Simulation summary

- As vacancy complexed with 2 H near the Al2O3/Ga-terminated GaAs(001) heterointerface, 1.7 Å into the GaAs from interface 1, its upper cation-terminated (001) face against Al2O3: HSE (remark: one site in one model; the passivant doesn't stay bonded at the defect; the defect moves or rebonds away from this site; its depth differs with its charge; this method missed its lab check) one third of the trace of the 75As hyperfine tensor A, atom with the most spin, charge state +2 321.1 MHz
- As_Ga defect near the Al2O3/In0.5Ga0.5As(001) interface with cation termination, IF 1, upper cation-terminated (001) In0.5Ga0.5As face against Al2O3, depth 0.6 Å in In0.5Ga0.5As, NN: 2 As, 2 O: HSE (remark: one site in one model; this method missed its lab check) one third of the trace of the 75As hyperfine tensor A, atom with the most spin, charge state +1 167.0 MHz